{"compound": "Si2CN4", "space_group": "Aea2", "system": "P atom occupying a C lattice site", "method": "HSE", "remark": "this charge state isn't settled", "closest phosphorus–nitrogen distance, charge state -3 [Å]": 1.57, "off-centre displacement of the P atom at charge -3 [Å]": 1.20}